{"compound": "GaAl2N3", "system": "(010) film, about 14 Å thick ({110} on the underlying cubic axes)", "method": "HSE06", "calculated E_gap [eV]": 3.7}